ferroelectric LiNbO3 [R3c] (-3% biaxial strain in the (0001) plane) was studied in LDA, where its strain energy Es equals 15.29 meV atom⁻¹ and its mean biaxial stress (tension positive) equals -7.934 GPa.
BaPbZr2O6 [P4/mmm] (+0.5% biaxial strain in the (001) plane) was studied in LDA, where its strain energy Es equals 0.882 meV atom⁻¹ and its mean biaxial stress (tension positive) equals 1.946 GPa.
MoSi2-type Hf2Cu [I4/mmm] (+1.6% biaxial strain in the (001) plane, other dimensions held) was studied in SevenNet-l3i5 (machine-learned potential), where its strain energy Es equals 7.144 meV atom⁻¹ and its mean biaxial stress (tension positive) equals 3.712 GPa.
monoclinic tin platinum cobalt oxide (SnPtCo2O4) [C2/m] ((001) plane strained biaxially by -0.8%) was studied in GGA-PBEsol (remark: doubtful), where its strain energy Es equals 1.765 meV atom⁻¹.
tetragonal barium zirconium tin oxide (Ba2ZrSnO6) [P4/mmm] (ε_[001] = -2%, uniaxial) was studied in GGA-PBEsol, where its strain energy Es equals 5.321 meV atom⁻¹ and its tension-positive uniaxial stress equals -5.870 GPa.
trigonal GaIn2As2Sb [P-3m1] (-2.4% (0001) biaxial strain, out-of-plane dimension fixed) was studied in GGA-PBE (remark: doubtful), where its strain energy Es equals 11.04 meV atom⁻¹.
rhombohedral hafnium zirconium nitride (Hf3ZrN4) [R-3m] ((10-10) plane strained biaxially by +1%) was studied in SevenNet-l3i5 (machine-learned potential), where its strain energy Es equals 3.007 meV atom⁻¹ and its mean biaxial stress (tension positive) equals 4.046 GPa.
Zn2GaAl3O8 [Cm] (-1.5% biaxial strain in the (010) plane) was studied in MACE-MPA-0 (machine-learned potential), where its strain energy Es equals 3.903 meV atom⁻¹ and its mean biaxial stress (tension positive) equals -4.024 GPa.
Within PET-OMat-S+D3(BJ) (machine-learned potential), argutite (GeO2) ((001) plane strained biaxially by +0.8%) is found to have a strain energy Es of 1.272 meV atom⁻¹ and a mean biaxial stress (tension positive) of 2.605 GPa.
Within PET-OMAD-S (machine-learned potential), high-temperature clinoenstatite (MgSiO3) [C2/c] (+1% uniaxial strain along [010]) is found to have a strain energy Es of 0.398 meV atom⁻¹ and a tension-positive uniaxial stress of 1.175 GPa.
Within GFN1-xTB (tight binding), GeSi2N4 [R3m] (+3.6% biaxial strain in the (11-20) plane) is found to have a strain energy Es of 34.40 meV atom⁻¹ and a mean biaxial stress (tension positive) of 15.18 GPa.
A sheet of Sb2SSeTe (+4.5% biaxial strain in its plane) was studied in PBE+D3(BJ), where its strain energy Es equals 30.20 meV atom⁻¹ and its mean in-plane 2D stress (positive = tensile) equals 3.460 N/m.
Within r²SCAN, orthorhombic Ag-Cu-Al compound AgCuAl2 [Pmm2] (under uniaxial strain of +4.5% in the [001] direction, other dimensions fixed) (remark: doubtful) is found to have a strain energy Es of 12.95 meV atom⁻¹.
Within PET-OMAD-S (machine-learned potential), Li6PBi [P-6m2] (+1.5% biaxial strain in the (0001) plane, other dimensions held) is found to have a strain energy Es of 2.260 meV atom⁻¹ and a mean biaxial stress (tension positive) of 1.334 GPa.
MgZnO2 [P3m1] (-0.75% uniaxial strain along [0001]) was studied in rigid-ion Morse (force field), where its strain energy Es equals 0.130 meV atom⁻¹ and its tension-positive uniaxial stress equals -0.473 GPa.
monoclinic hafnium titanium vanadium oxide (Hf2TiVO8) [Cm] (ε_[001] = -0.75%, uniaxial) was studied in CHGNet 0.3.0+D3(BJ) (machine-learned potential), where its strain energy Es equals 0.327 meV atom⁻¹ and its tension-positive uniaxial stress equals -1.026 GPa.
monoclinic GeSi4C5 [Cm] (+4.5% (100) biaxial strain, out-of-plane dimension fixed) was studied in PET-OMat-S (machine-learned potential), where its strain energy Es equals 50.79 meV atom⁻¹ and its mean biaxial stress (tension positive) equals 14.99 GPa.
Within r²SCAN, tetragonal copper zinc tin sulfide (Cu2ZnSnS4) [I-42m] (ε_[001] = -0.8%, uniaxial) is found to have a strain energy Es of 0.234 meV atom⁻¹ and a tension-positive uniaxial stress of -0.435 GPa.
Within EAM (force field), monoclinic Ti-Ni-Cu compound Ti2NiCu [P2_1/m] (ε_[001] = -0.75%, uniaxial) is found to have a strain energy Es of 0.171 meV atom⁻¹ and a tension-positive uniaxial stress of -0.493 GPa.
trigonal hafnium zirconium titanium sulfide (HfZrTi2S8) [P3m1] ((0001) plane strained biaxially by +1.5%) was studied in optB88-vdW, where its strain energy Es equals 4.751 meV atom⁻¹ and its mean biaxial stress (tension positive) equals 2.361 GPa.
Within GGA-PBEsol, orthorhombic Fe-Co-Ni compound FeCoNi [Amm2] (+3% (001) biaxial strain, out-of-plane dimension fixed) (remark: doubtful) is found to have a strain energy Es of 24.79 meV atom⁻¹.
Within PBE+D3(BJ), hexagonal titanium molybdenum selenide (TiMoSe4) [P-6m2] (+2.25% shear deformation between [0001] and [11-20]) is found to have a strain energy Es of 0.419 meV atom⁻¹ and a shearing stress of 0.291 GPa.
Within r²SCAN, orthorhombic HgZnSSe [Pmm2] (+3% (001) biaxial strain, out-of-plane dimension fixed) is found to have a strain energy Es of 16.39 meV atom⁻¹ and a mean biaxial stress (tension positive) of 3.474 GPa.
An ultrathin sheet of GaInSSe (under an in-plane biaxial strain of +1.5%) was studied in r2SCAN+D4, where its strain energy Es equals 3.338 meV atom⁻¹ and its mean in-plane 2D stress (positive = tensile) equals 1.199 N/m.
Within PET-OMAD-S (machine-learned potential), CdHgSSe [P3m1] (-3% biaxial strain in the (0001) plane, other dimensions held) is found to have a strain energy Es of 19.67 meV atom⁻¹ and a mean biaxial stress (tension positive) of -4.176 GPa.
An ultrathin sheet of Bi3SbTe6 (under an in-plane biaxial strain of +3%) was studied in GGA-PBEsol, where its strain energy Es equals 11.90 meV atom⁻¹ and its mean in-plane 2D stress (positive = tensile) equals 1.938 N/m.
Within PET-OMat-S (machine-learned potential), monoclinic tantalum niobium nitride (TaNb2N3) [P2_1/m] (ε_[001] = +1%, uniaxial) is found to have a strain energy Es of 0.736 meV atom⁻¹ and a tension-positive uniaxial stress of 2.068 GPa.
Within PET-OMat-S (machine-learned potential), orthorhombic In8SeSTe6 [Cmm2] (ε_[010] = -1.5%, uniaxial) is found to have a strain energy Es of 0.692 meV atom⁻¹ and a tension-positive uniaxial stress of -0.455 GPa.
Within GGA-PBE, CsAg3O2 [P-3m1] (+1.6% biaxial strain in the (0001) plane) is found to have a strain energy Es of 1.382 meV atom⁻¹ and a mean biaxial stress (tension positive) of 0.518 GPa.
Within GGA-PBEsol, AgGaSeTe [Cc] (+2.4% biaxial strain in the (001) plane, other dimensions held) is found to have a strain energy Es of 10.38 meV atom⁻¹ and a mean biaxial stress (tension positive) of 2.514 GPa.
trigonal magnesium zinc oxide (MgZn3O4) [P3m1] (under uniaxial strain of -3% in the [0001] direction, other dimensions fixed) was studied in SevenNet-0 (machine-learned potential), where its strain energy Es equals 6.780 meV atom⁻¹ and its tension-positive uniaxial stress equals -5.813 GPa.
Within MACE-MPA-0 (machine-learned potential), orthorhombic tungsten molybdenum nitride (WMoN2) [Pmm2] ((100) plane strained biaxially by -3%) is found to have a strain energy Es of 48.62 meV atom⁻¹ and a mean biaxial stress (tension positive) of -27.34 GPa.